Simulation summary

| crystal | space group | case | theory | substitution energy E_sub [eV] |
|---|---|---|---|---|
| SrPt2B | P3212 | Ga substituting for B, 1 in 9 | HSE06 hybrid DFT | -0.44 |